First-principles data

According to DFT-r2SCAN, boron at the coincidence-lattice interface between the (111) face of Cu and the (0001) face of Ru (most stable interstitial site, one solute atom per 0.72 nm², matched at 13:12 surface cells, rotated by 16.1°, Ru strained by -2.7% and -2.7%) (remark: not checked against measurements; an idealized interface, with no sites tried inside the Ru) has a ΔE_seg from a bulk Cu interstitial site (negative = attractive) of -1.69 eV.

At the DFT-r2SCAN level, H at the Σ5 (310)[001] symmetric tilt grain boundary in fcc Cu (substituting for Cu 1.0 Å from the boundary plane, one solute atom per 0.81 nm²) (remark: this method missed its lab check; the solute relaxes over 1 Å off that site) shows a ΔE_seg from a bulk Cu interstitial site (negative = attractive) of 0.32 eV.